With RPBE//r2SCAN+rVV10, we obtain for the reaction SiH2Cl* → SiH2* + Cl* (decomposition of an adsorbed fragment; the group's Cl moves to a surface Si atom that is three or more bonds from its site, and its Si atom bonds to a surface Si atom that is two bonds from its site) at the two atoms of one dimer (Si-SiH2Cl and Si-Cl) on otherwise clean Si(001)-2×1 with one Ge atom replacing the atom at the nearest equivalent top site not bonded to the site (surface supercell of 2.36 nm²) (remark: not checked against measurements; a state with two lone dangling bonds may have a lower, spin-polarized form; the reference surface relaxed to a lower form) a reaction energy of -0.28 eV.
With rev-vdW-DF2, we obtain for H$_{2}$O(ads) → OH(ads) + H(ads) on acetylacetonate-covered Rh(111) (1.9 ligands/nm²) (1.57 nm² cell, acac: acetylacetonate) (remark: not checked against measurements) a ΔE$_{rxn}$ (species adsorbed separately) of 0.22 eV.
With optB88-vdW//rev-vdW-DF2, we obtain for the CH$_{3}$N(CH)CH$_{2}$CH(CH$_{3}$)O + O → CH$_{3}$N(C)CH$_{2}$CH(CH$_{3}$)O + OH reaction with all species adsorbed on Ni(111) (remark: not checked against measurements) a ΔE$_{rxn}$ (species adsorbed separately) of -0.59 eV.
Calculations on the reaction C2H6* → 2 CH3* on Al-terminated D023-ZrAl3(110) with rev-vdW-DF2 (remark: not checked against measurements) yield a ΔE$_{rxn}$ (species adsorbed separately) of 0.05 eV.